First-principles data

When an O atom (neighbours Ga at 1.96 Å (which has 4 O), Ga at 2.00 Å (4 O), Ga at 2.02 Å (5 O), In at 2.17 Å (5 O); 2.41 Å from the defect) at an O vacancy (charge +2; the missing O was bonded to 1 In, 2 Ga and 1 Zn; nearest metals In at 2.3 Å, Zn at 2.3 Å, Ga at 2.4 Å, Ga at 2.7 Å and Ga at 2.9 Å) in InGaZnO₄ with an amorphous structure (broadening of 1 eV, energy axis shifted so the ZnO peak matches experiment) is calculated with LAK with a full core hole on r²SCAN geometries (remark: such values missed their lab check; a learned potential made the glass; includes a lasting rearrangement of the glass), the onset of the O K-edge absorption (where the cross-section reaches 0.25 Mb) is 532.77 eV, the centroid of the O K-edge absorption (over 528 to 548 eV) is 538.64 eV, the peak energy of the O K-edge absorption (1st of 3 peaks) is 534.7 eV, the peak energy of the O K-edge absorption (2nd of 3 peaks) is 537.9 eV and the peak energy of the O K-edge absorption (3rd of 3 peaks) is 544.4 eV.

When an O atom (neighbours Ga at 1.95 Å (which has 5 O), In at 2.06 Å (5 O), In at 2.10 Å (6 O)) in amorphous In-Ga-Zn oxide (In:Ga:Zn = 3:1:2) (defect-free, quenched sample 1, 1 eV broadening, energy scale calibrated to ZnO's measured peak) is calculated with LAK with a full core hole on r²SCAN geometries (remark: such values missed their lab check; a learned potential made the glass), the onset of the O K-edge absorption (where the cross-section reaches 0.25 Mb) is 531.53 eV, the centroid of the O K-edge absorption (over 528 to 548 eV) is 538.27 eV, the peak energy of the O K-edge absorption (1st of 2 peaks) is 534.7 eV and the peak energy of the O K-edge absorption (2nd of 2 peaks) is 540.1 eV.

When an O atom (of a hydroxyl; neighbours In at 2.23 Å (which has 6 O), In at 2.35 Å (6 O), In at 2.41 Å (6 O); H at 0.971 Å; 0.97 Å from the defect) at interstitial H (charge +1; as a hydroxyl; nearest metals In at 2.5 Å, In at 2.6 Å, In at 2.6 Å, In at 2.9 Å and In at 3.1 Å) in amorphous mixed oxide of indium, gallium and zinc in the atomic proportions 10:1:1 (broadening of 1 eV, energy axis shifted so the ZnO peak matches experiment) is calculated with LAK with a full core hole on r²SCAN geometries (remark: such values missed their lab check; a learned potential made the glass), the onset of the O K-edge absorption (where the cross-section reaches 0.25 Mb) is 533.24 eV, the centroid of the O K-edge absorption (over 528 to 548 eV) is 538.89 eV, the peak energy of the O K-edge absorption (1st of 2 peaks) is 535.5 eV and the peak energy of the O K-edge absorption (2nd of 2 peaks) is 539.0 eV.

When an O atom (neighbours Zn at 1.94 Å (which has 4 O), Zn at 1.99 Å (4 O), Zn at 2.00 Å (4 O), Zn at 2.22 Å (5 O)) in amorphous In-Zn oxide (In:Zn = 1:3) (defect-free, quenched sample 2, 1 eV broadening, energy scale calibrated to ZnO's measured peak) is calculated with r²SCAN with half a core hole (remark: such values missed their lab check; a learned potential made the glass), the onset of the O K-edge absorption (where the cross-section reaches 0.25 Mb) is 531.70 eV, the centroid of the O K-edge absorption (over 528 to 548 eV) is 538.51 eV, the peak energy of the O K-edge absorption (1st of 4 peaks) is 536.3 eV, the peak energy of the O K-edge absorption (2nd of 4 peaks) is 538.5 eV, the peak energy of the O K-edge absorption (3rd of 4 peaks) is 541.2 eV and the peak energy of the O K-edge absorption (4th of 4 peaks) is 543.3 eV.

We ran r²SCAN with a full core hole on an O atom (neighbours Ga at 2.01 Å (which has 6 O), In at 2.17 Å (6 O), Zn at 2.22 Å (5 O), In at 2.26 Å (5 O)) in amorphous mixed oxide of indium, gallium and zinc in the atomic proportions 2:1:2 (non-defective cell, melt-quench realization 4, spectrum broadened by 1 eV, photon energies calibrated using the experimental ZnO peak) (remark: such values missed their lab check; a learned potential made the glass) and found that its onset of the O K-edge absorption (where the cross-section reaches 0.25 Mb) is 531.48 eV, its centroid of the O K-edge absorption (over 528 to 548 eV) is 538.25 eV, its peak energy of the O K-edge absorption (1st of 3 peaks) is 534.4 eV, its peak energy of the O K-edge absorption (2nd of 3 peaks) is 539.3 eV and its peak energy of the O K-edge absorption (3rd of 3 peaks) is 545.9 eV.

When an O atom (neighbours Zn at 1.99 Å (which has 4 O), In at 2.08 Å (5 O), In at 2.08 Å (5 O); 2.75 Å from the defect) at an O vacancy (charge 0; the missing O was bonded to 1 In and 2 Ga; nearest metals Ga at 1.6 Å, Ga at 1.6 Å, In at 2.1 Å, Zn at 3.2 Å and In at 3.2 Å) in amorphous In-Ga-Zn oxide (In:Ga:Zn = 2:1:1) (1 eV broadening, energy scale calibrated to ZnO's measured peak) is calculated with r²SCAN with half a core hole (remark: such values missed their lab check; a learned potential made the glass), the onset of the O K-edge absorption (where the cross-section reaches 0.25 Mb) is 530.78 eV, the centroid of the O K-edge absorption (over 528 to 548 eV) is 537.92 eV, the peak energy of the O K-edge absorption (1st of 3 peaks) is 532.7 eV, the peak energy of the O K-edge absorption (2nd of 3 peaks) is 535.2 eV and the peak energy of the O K-edge absorption (3rd of 3 peaks) is 537.2 eV.

When an O atom (neighbours Ga at 1.84 Å (which has 4 O), Ga at 1.88 Å (5 O), In at 2.24 Å (5 O); 3.86 Å from the defect) at an O vacancy (charge +2; the missing O was bonded to 2 In and 1 Ga; nearest metals In at 2.1 Å, In at 2.7 Å, Ga at 3.0 Å, Ga at 3.1 Å and Ga at 3.2 Å) in amorphous In-Ga-O with In:Ga = 1:1 (broadening of 1 eV, energy axis shifted so the ZnO peak matches experiment) is calculated with r²SCAN with half a core hole (remark: such values missed their lab check; a learned potential made the glass; includes a lasting rearrangement of the glass), the onset of the O K-edge absorption (where the cross-section reaches 0.25 Mb) is 532.16 eV, the centroid of the O K-edge absorption (over 528 to 548 eV) is 539.16 eV, the peak energy of the O K-edge absorption (1st of 2 peaks) is 534.8 eV and the peak energy of the O K-edge absorption (2nd of 2 peaks) is 539.8 eV.

We ran LAK with a full core hole on r²SCAN geometries on an O atom (neighbours Zn at 1.93 Å (which has 4 O), Zn at 1.95 Å (4 O), Zn at 1.99 Å (4 O), Zn at 2.03 Å (3 O); 2.96 Å from the defect) at an O vacancy (charge 0; the missing O was bonded to 1 In, 1 Ga and 1 Zn; nearest metals In at 1.1 Å, Zn at 1.8 Å, Ga at 2.9 Å, Zn at 3.1 Å and Zn at 3.3 Å) in amorphous mixed oxide of indium, gallium and zinc in the atomic proportions 1:1:4 (broadening of 1 eV, energy axis shifted so the ZnO peak matches experiment) (remark: such values missed their lab check; a learned potential made the glass) and found that its onset of the O K-edge absorption (where the cross-section reaches 0.25 Mb) is 531.83 eV, its centroid of the O K-edge absorption (over 528 to 548 eV) is 538.46 eV, its peak energy of the O K-edge absorption (1st of 2 peaks) is 535.4 eV and its peak energy of the O K-edge absorption (2nd of 2 peaks) is 546.1 eV.

We ran LAK with a full core hole on r²SCAN geometries on an O atom (neighbours In at 2.14 Å (which has 6 O), In at 2.18 Å (5 O), In at 2.18 Å (6 O), In at 2.21 Å (5 O)) in amorphous mixed oxide of indium, gallium and zinc in the atomic proportions 3:1:1 (non-defective cell, melt-quench realization 1, spectrum broadened by 1 eV, photon energies calibrated using the experimental ZnO peak) (remark: such values missed their lab check; a learned potential made the glass) and found that its onset of the O K-edge absorption (where the cross-section reaches 0.25 Mb) is 531.62 eV, its centroid of the O K-edge absorption (over 528 to 548 eV) is 538.44 eV, its peak energy of the O K-edge absorption (1st of 3 peaks) is 533.2 eV, its peak energy of the O K-edge absorption (2nd of 3 peaks) is 538.9 eV and its peak energy of the O K-edge absorption (3rd of 3 peaks) is 545.8 eV.

We ran r²SCAN with half a core hole on an O atom (neighbours Ga at 1.86 Å (which has 5 O), Ga at 1.90 Å (5 O), Ga at 1.92 Å (5 O)) in Ga₂O₃ with an amorphous structure (non-defective cell, melt-quench realization 1, spectrum broadened by 1 eV, photon energies calibrated using the experimental ZnO peak) (remark: such values missed their lab check; a learned potential made the glass) and found that its onset of the O K-edge absorption (where the cross-section reaches 0.25 Mb) is 532.90 eV, its centroid of the O K-edge absorption (over 528 to 548 eV) is 539.62 eV, its peak energy of the O K-edge absorption (1st of 3 peaks) is 535.2 eV, its peak energy of the O K-edge absorption (2nd of 3 peaks) is 540.4 eV and its peak energy of the O K-edge absorption (3rd of 3 peaks) is 542.7 eV.

When an O atom (of a hydroxyl; neighbours In at 2.19 Å (which has 6 O), In at 2.21 Å (6 O), In at 2.44 Å (6 O); H at 0.966 Å; 0.97 Å from the defect) at interstitial H (charge +1; as a hydroxyl; nearest metals Zn at 2.3 Å, In at 2.6 Å, In at 2.7 Å, In at 2.7 Å and Zn at 3.0 Å) in amorphous mixed oxide of indium, gallium and zinc in the atomic proportions 5:1:3 (broadening of 1 eV, energy axis shifted so the ZnO peak matches experiment) is calculated with r²SCAN with half a core hole (remark: such values missed their lab check; a learned potential made the glass), the onset of the O K-edge absorption (where the cross-section reaches 0.25 Mb) is 533.24 eV, the centroid of the O K-edge absorption (over 528 to 548 eV) is 540.06 eV, the peak energy of the O K-edge absorption (1st of 3 peaks) is 535.0 eV, the peak energy of the O K-edge absorption (2nd of 3 peaks) is 541.7 eV and the peak energy of the O K-edge absorption (3rd of 3 peaks) is 546.6 eV.

We ran r²SCAN with a full core hole on an O atom (neighbours Ga at 1.96 Å (which has 4 O), Zn at 2.01 Å (4 O), In at 2.05 Å (4 O); 1.81 Å from the defect) at an O vacancy (charge +2; the missing O was bonded to 3 In and 1 Ga; nearest metals Ga at 1.6 Å, In at 2.1 Å, In at 2.5 Å, In at 2.8 Å and In at 3.3 Å) in amorphous mixed oxide of indium, gallium and zinc in the atomic proportions 4:1:1 (broadening of 1 eV, energy axis shifted so the ZnO peak matches experiment) (remark: such values missed their lab check; a learned potential made the glass) and found that its onset of the O K-edge absorption (where the cross-section reaches 0.25 Mb) is 531.18 eV, its centroid of the O K-edge absorption (over 528 to 548 eV) is 538.58 eV, its peak energy of the O K-edge absorption (1st of 4 peaks) is 533.9 eV, its peak energy of the O K-edge absorption (2nd of 4 peaks) is 538.6 eV, its peak energy of the O K-edge absorption (3rd of 4 peaks) is 542.4 eV and its peak energy of the O K-edge absorption (4th of 4 peaks) is 546.2 eV.